First-principles data

r2SCAN on HSE06 geometries predicts that a nearest-neighbor N(As)–V(Ga) pair in zinc-blende gallium monoarsenide (charge -2, spin 1/2, about C1 symmetry, nucleus: Ga with 4 As at 2.44 to 2.47 Å, 2.44 Å from the atom with the most spin) has a spin-up minus spin-down electron count in the atom's Voronoi cell of 0.007 electrons.

PBEsol on HSE06 geometries predicts that a Mnᵢ center in elemental silicon-I (charge +1, spin 2, about C3v symmetry, nucleus: Mn with 10 Si at 2.40 to 2.78 Å, part of the defect and with the most spin) has a spin-up minus spin-down electron count in the atom's Voronoi cell of 3.019 electrons.

r2SCAN on HSE06 geometries predicts that a Cu(Ga) center in wurtzite gallium mononitride (charge +1, spin 3/2, about C3v symmetry, nucleus: Ga with 4 N at 1.94 to 1.96 Å, 6.37 Å from the atom with the most spin, mean of 6 alike) has a spin-up minus spin-down electron count in the atom's Voronoi cell of 0.001 electrons.

HSE06 predicts that a nearest-neighbor F(O)–V(O) pair in m-zirconium oxide (charge 0, spin 1/2, on the O site with 4 Zr at a mean 2.21 Å and the O site with 3 Zr at a mean 2.09 Å, about C1 symmetry, nucleus: Zr with 6 O at 2.09 to 2.26 Å, 3.34 Å from the atom with the most spin) has a spin-up minus spin-down electron count in the atom's Voronoi cell of 0.122 electrons, a s contribution to the site's PAW-sphere spin magnetisation of 0.007 electrons, a p-projected spin magnetization within the atom's PAW sphere of 0.001 electrons and a d-projected spin magnetization within the atom's PAW sphere of 0.073 electrons.

DD-PBE0 on HSE06 geometries gives a nearest-neighbor C(O)–Si(Hf) pair in monoclinic hafnium dioxide (charge +3, spin 1/2, on the O site with 3 Hf at a mean 2.08 Å, about C1 symmetry, nucleus: Hf with 6 O at 2.02 to 2.23 Å and 1 C at 2.71 Å, 2.71 Å from the atom with the most spin) a spin-up minus spin-down electron count in the atom's Voronoi cell of 0.065 electrons.

r2SCAN on HSE06 geometries predicts that a nearest-neighbor V(Ge)–Fᵢ pair in zinc-blende Si₀.₅Ge₀.₅ (an ordered alloy, charge -2, spin 1/2, about Cs symmetry, nucleus: F with 1 Si at 1.62 Å, part of the defect, 2.77 Å from the atom with the most spin) has a spin-up minus spin-down electron count in the atom's Voronoi cell of 0.024 electrons.

PBEsol on HSE06 geometries predicts that N on O's site in HfZrO4 (Pc) (polar orthorhombic phase, Hf and Zr in alternate (001) planes, charge +2, spin 1/2, on the O site with 2 Hf and 1 Zr at a mean 2.11 Å, about C1 symmetry, nucleus: Hf with 7 O at 2.07 to 2.28 Å, 3.1 Å from the atom with the most spin) has a spin-up minus spin-down electron count in the atom's Voronoi cell of 0.010 electrons.

DD-PBE0 on HSE06 geometries predicts that B on Si's site next to C on Si's site in beta-Si3N4 (P63/m) (charge +1, spin 1, about Cs symmetry, nucleus: Si with 4 N at 1.73 to 1.75 Å, 3.15 Å from the atom with the most spin, mean of 2 alike) has a spin-up minus spin-down electron count in the atom's Voronoi cell of 0.001 electrons.

PBEsol on HSE06 geometries predicts that a Zn(Si) center in sinoite (disilicon dinitride oxide) (charge +1, spin 3/2, about C1 symmetry, nucleus: Si with 1 O at 1.61 Å and 3 N at 1.70 to 1.75 Å, 3.36 Å from the atom with the most spin, mean of 3 alike) (remark: not fully relaxed) has a spin-up minus spin-down electron count in the atom's Voronoi cell of 0.002 electrons.

HSE06 predicts that a nearest-neighbor Si(Ga)–V(Ga) pair in indium gallium zinc oxide (InGaZnO₄) (P2/m) (Ga and Zn ordered in rows, charge -1, spin 1/2, about C1 symmetry, nucleus: Si with 4 O at 1.60 to 1.68 Å, part of the defect, 5.35 Å from the atom with the most spin) (remark: this charge is never the stable one) has a spin-up minus spin-down electron count in the atom's Voronoi cell of 0.000 electrons.

DD-PBE0 on HSE06 geometries gives a nearest-neighbor O(C)–P(Si) pair in 4H-carborundum (P6₃mc) (4H polytype, charge +2, spin 1/2, on the hexagonal site of C and the quasi-cubic site of Si, about Cs symmetry, nucleus: Si with 4 C at 1.87 to 1.92 Å, 3.09 Å from the atom with the most spin, mean of 2 alike) a spin-up minus spin-down electron count in the atom's Voronoi cell of 0.007 electrons.

DD-PBE0 on HSE06 geometries gives a nearest-neighbor Sn(Si)–Oᵢ pair in alpha-quartz silicon(IV) oxide (charge +2, spin 1, about C1 symmetry, nucleus: Si with 4 O at 1.56 to 1.92 Å, 2.77 Å from the atom with the most spin) a spin-up minus spin-down electron count in the atom's Voronoi cell of 0.018 electrons.

r2SCAN on HSE06 geometries predicts that a N(O) center in zircon-type hafnium(IV) silicate (charge +3, spin 1, about C1 symmetry, nucleus: Hf with 8 O at 2.00 to 2.68 Å, 3.66 Å from the atom with the most spin) (remark: this charge is never the stable one; a lower, rearranged state exists) has a spin-up minus spin-down electron count in the atom's Voronoi cell of 0.007 electrons.

PBEsol on HSE06 geometries predicts that an Oᵢ center in tetragonal rutile tin(IV) oxide (charge +1, spin 1/2, about C1 symmetry, nucleus: Sn with 6 O at 2.04 to 2.09 Å, 3.41 Å from the atom with the most spin) has a spin-up minus spin-down electron count in the atom's Voronoi cell of 0.000 electrons.

r2SCAN on HSE06 geometries gives a Feᵢ center in alpha-aluminium oxide (charge +1, spin 3/2, about Ci symmetry, nucleus: Fe with 6 O at 2.06 to 2.08 Å and 2 Al at 2.19 Å, part of the defect and with the most spin) a spin-up minus spin-down electron count in the atom's Voronoi cell of 2.747 electrons.